DFT results

A lead substitutional on aluminum in AlVO4 (aluminum vanadium oxide) [#119] (on 1 of 5 sublattice sites) was studied in DFT-PBE (remark: doubtful), where its avg. dopant–NN distance (6 neighbors) equals 2.267 Å. Mn substituting for Cr (6-fold site) in Cr2F5 [C2/c] (1 in 8) was studied in DFT (LDA), where its avg. dopant–NN distance (6 neighbors) equals 2.105 Å and its relative variation of the volume per atom equals 0.348 %. An oxygen substitutional on nitrogen in HfWN2 (hafnium tungsten nitride) [#187] (x_O = 25%) was studied in DFT-PBE (remark: doubtful), where its avg. dopant–NN distance (6 neighbors) equals 2.410 Å and its relative variation of the volume per atom equals 2.858 %. In substituting for Cd in cubic perovskite CsCdF3 [Pm-3m] (1 in 8) was studied in DFT-PBEsol (remark: doubtful), where its avg. dopant–NN distance (6 neighbors) equals 2.162 Å. A cadmium substitutional on iron in LiNbO3-type InFeO3 (x_Cd = 25%) was studied in DFT-r2SCAN (remark: not the ground state), where its avg. dopant–NN distance (6 neighbors) equals 2.282 Å. An antimony substitutional on magnesium (site 1 of 2) in Mg3H4O5 [#164] (on 1 of 12 sublattice sites) was studied in r2SCAN+D3(BJ) (remark: doubtful: the result may have an error that comes from the set-up or the analysis), where its avg. dopant–NN distance (6 neighbors) equals 2.354 Å. A tin substitutional on zirconium in Zr2VN3 (zirconium vanadium nitride) [#164] (x_Sn = 25%) was studied in DFT-PBEsol (remark: doubtful), where its avg. dopant–NN distance (6 neighbors) equals 2.949 Å and its relative variation of the volume per atom equals 11.73 %. Within DFT-PBEsol, a palladium substitutional on cobalt in intermetallic ScZrCo4 [#216] (on 1 of 16 sublattice sites) is found to have an avg. dopant–NN distance (6 neighbors) of 2.504 Å. Substitutional iodine in Se [#55] (x_I = 12.5%) was studied in DFT-PBEsol, where its avg. dopant–NN distance (6 neighbors) equals 3.276 Å and its relative variation of the volume per atom equals 28.15 %. An aluminum substitutional on zinc (site 2 of 2) in Mg4Zn3O7 (magnesium zinc oxide) [#166] (x_Al = 16.7%) was studied in DFT-PBE, where its avg. dopant–NN distance (6 neighbors) equals 1.983 Å and its relative variation of the volume per atom equals 1.938 %. An indium substitutional on molybdenum (next to 6 Te) in ordered W0.5Mo0.5STe [#156] (x_In = 25%) was studied in PBE+D3(BJ), where its avg. dopant–NN distance (6 neighbors) equals 3.288 Å and its relative variation of the volume per atom equals 3.159 %. Within DFT-PBEsol, a bismuth substitutional on nickel in cubic perovskite KNiF3 (on 1 of 6 sublattice sites) is found to have an avg. dopant–NN distance (6 neighbors) of 2.248 Å and a relative variation of the volume per atom of 8.948 %. A gold substitutional on zinc in ZnN2O6 [#205] (on 1 of 4 sublattice sites) was studied in DFT-PBEsol, where its avg. dopant–NN distance (6 neighbors) equals 2.341 Å and its relative variation of the volume per atom equals 3.051 %. An antimony substitutional on germanium in ordered Ge0.75Si0.25O2 [#148] (on 1 of 6 sublattice sites) was studied in DFT-r2SCAN (remark: doubtful), where its avg. dopant–NN distance (6 neighbors) equals 2.110 Å. Within DFT-PBEsol, a nitrogen substitutional on carbon (next to 6 Zr) in Hf2Zr2WC5 (hafnium zirconium tungsten carbide) [#166] (x_N = 6.67%) (remark: doubtful: the cells may differ in a second way, such as a distortion that only some of them made, so their differences needn't come from the stated change) is found to have an avg. dopant–NN distance (6 neighbors) of 2.304 Å. Within DFT (LDA), a germanium substitutional on bismuth (site 2 of 2) in PbBi2SnO6 (lead bismuth tin oxide) [#146] (on 1 of 8 sublattice sites) is found to have an avg. dopant–NN distance (6 neighbors) of 1.922 Å and a relative variation of the volume per atom of -0.287 %. An antimony substitutional on lead in vacancy-ordered double perovskite Cs2PbCl6 (on 1 of 4 sublattice sites) was studied in DFT-PBE (remark: doubtful), where its avg. dopant–NN distance (6 neighbors) equals 2.508 Å. A bismuth substitutional on niobium (site 3 of 3) in Nb5MoN6 (niobium molybdenum nitride) [#187] (x_Bi = 20%) was studied in DFT (LDA), where its avg. dopant–NN distance (6 neighbors) equals 2.781 Å and its relative variation of the volume per atom equals 13.00 %. Within DFT-r2SCAN, a carbon substitutional on nitrogen (site 4 of 4) in TaMoN2 (tantalum molybdenum nitride) [#156] (x_C = 6.25%) (remark: doubtful: the cells may differ in a second way, such as a distortion that only some of them made, so their differences needn't come from the stated change) is found to have an avg. dopant–NN distance (6 neighbors) of 2.215 Å.